trigonal BaPaUO₆ [No. 163] was studied in r2SCAN meta-GGA, where its E above hull equals 69 meV atom⁻¹, its cohesive energy of the solid equals 7.04 eV per atom, its ρ equals 7.03 g cm⁻³ and its spin-orbit-corrected formation energy per atom equals -3.633 eV per atom.
Within r2SCAN meta-GGA, rhombohedral Sr₂YBiO₆ [No. 148] is found to have a dE_g/dP of 50.6 meV/GPa, a computed bandgap volume deformation potential αV of -6.39 eV, a computed V(∂Eg^dir/∂V) of -7.03 eV and an inverse volume compressibility of 126 GPa.